{"formula": "LaVO4", "sg": "P21/c", "xc": "r2SCAN", "electronic part of the relative permittivity at the r²SCAN level": 4.23}
{"formula": "InSiHS", "sg": "P21/m", "xc": "r2SCAN", "electronic part of the relative permittivity at the r²SCAN level": 6.96}
{"formula": "chalcopyrite BeGeP2", "xc": "r2SCAN", "electronic part of the relative permittivity at the r²SCAN level": 9.57}
{"formula": "MgTeO4", "sg": "P2/c", "xc": "r2SCAN", "electronic part of the relative permittivity at the r²SCAN level": 3.53}
{"formula": "LiBeAs", "sg": "P4/nmm", "xc": "r2SCAN", "electronic part of the relative permittivity at the r²SCAN level": 8.08}
{"formula": "Pb2BrCl3", "sg": "P21/m", "xc": "r2SCAN", "electronic part of the relative permittivity at the r²SCAN level": 5.06}
{"formula": "TiMoO2(PO4)2", "sg": "C2/c", "xc": "r2SCAN", "electronic part of the relative permittivity at the r²SCAN level": 4.35}
{"formula": "YPtSb", "sg": "F-43m", "xc": "r2SCAN", "electronic part of the relative permittivity at the r²SCAN level": 17.91}
{"formula": "CaSc2S4", "sg": "Cmcm", "xc": "r2SCAN", "electronic part of the relative permittivity at the r²SCAN level": 6.88}
{"formula": "Zn4P2Se", "sg": "I-4m2", "xc": "r2SCAN", "electronic part of the relative permittivity at the r²SCAN level": 10.11}
{"formula": "Ba2HgWO6", "sg": "R-3", "xc": "r2SCAN", "electronic part of the relative permittivity at the r²SCAN level": 5.09}
{"formula": "K5Br7", "sg": "C2/m", "xc": "r2SCAN", "electronic part of the relative permittivity at the r²SCAN level": 2.65}
{"formula": "PbTa2V2O11", "sg": "Cm", "xc": "r2SCAN", "electronic part of the relative permittivity at the r²SCAN level": 4.56}
{"formula": "Ag5PS4Cl2", "sg": "Amm2", "xc": "r2SCAN", "electronic part of the relative permittivity at the r²SCAN level": 5.84}
{"formula": "Ba9V2O8(PO4)4", "sg": "P-3m1", "xc": "r2SCAN", "electronic part of the relative permittivity at the r²SCAN level": 3.31}
{"formula": "KAsH2", "sg": "P21/m", "xc": "r2SCAN", "electronic part of the relative permittivity at the r²SCAN level": 3.39}
{"formula": "RbH2PO3", "sg": "P1", "xc": "r2SCAN", "electronic part of the relative permittivity at the r²SCAN level": 2.18}
{"formula": "ZnTiN2", "sg": "I-42d", "xc": "r2SCAN", "electronic part of the relative permittivity at the r²SCAN level": 7.41}
{"formula": "NaCuHfSe3", "sg": "Cmcm", "xc": "r2SCAN", "electronic part of the relative permittivity at the r²SCAN level": 8.63}
{"formula": "NaBr3", "sg": "R-3m", "xc": "r2SCAN", "electronic part of the relative permittivity at the r²SCAN level": 3.67}
{"formula": "NaInSe2", "sg": "I-42d", "xc": "r2SCAN", "electronic part of the relative permittivity at the r²SCAN level": 4.91}
{"formula": "Cu2ZnSnS4", "sg": "I-4", "observed": "electronic permittivity = 6.95 (Sellmeier extrapolation to infinite wavelength, spectroscopic ellipsometry)", "xc": "r2SCAN", "electronic part of the relative permittivity at the r²SCAN level": 9.30}
{"formula": "BaPb(CO3)2", "sg": "Pm", "xc": "r2SCAN", "electronic part of the relative permittivity at the r²SCAN level": 3.16}
{"formula": "LaF3", "sg": "P63/mmc", "xc": "r2SCAN", "electronic part of the relative permittivity at the r²SCAN level": 2.76}